First-principles data

## niobium carbide (NbC) in F-43m, neutral C(i) center, 32-atom cell, Nb-rich
SevenNet-0 (machine-learned potential) results
E_f: 1.0 eV

## ordered MgS0.5Se0.5 in R3m, neutral H(i) center, 32-atom cell, from the pure elements
SCAN results
remark: doubtful: it includes the strain energy of another functional's geometry
E_f: 2.1 eV

## 8H-zinc sulfide, neutral V(Zn) center (site 3 of 4), 48-atom cell, S-rich
PET-OMat-S+D3(BJ) (machine-learned potential) results
E_f: 2.1 eV

## AlGaNAs in P3m1, neutral Al(Ga) center, 36-atom cell, from the pure elements
PBE results
E_f: -0.7 eV